DFT results

CoAl (Pm-3m, #221), free-standing 1.27 nm diameter [100] nanowire, 32 atoms/cell, cell formula Al16Co16 / RPBE on rescaled PBEsol geometries / density of states at the Fermi level 0.625 states/(eV atom)